{"formula": "ordered Mg0.25Cd0.5Zn0.25O", "sg": "R3m", "case": "neutral magnesium-on-cadmium antisite defect (site 2 of 2), 32-atom cell, from the pure elements", "xc": "PBEsol", "defect formation energy [eV]": -3.42}
{"formula": "PtAl4(110) slab", "sg": "I4/m", "case": "4.4 Å film", "xc": "PBE", "remark": "doubtful: it includes the strain energy of another functional's geometry", "surface energy per unit area [J m-2]": 1.13}
{"formula": "HfZr5N6", "sg": "P2/m", "case": "neutral nitrogen vacancy (site 4 of 4), 24-atom cell", "xc": "r2SCAN", "average DOS within approximately ±0.4 eV of the Fermi level [states/eV per atom]": 0.323}
{"formula": "titania(B)", "sg": "C2/m", "case": "(100) face, 5.8 Å film", "xc": "LDA", "mean NN distance [angstrom]": 1.825, "extent of the slab's atomic coordinates along the surface normal [angstrom]": 4.054, "minimum distance between any two atoms [angstrom]": 1.773}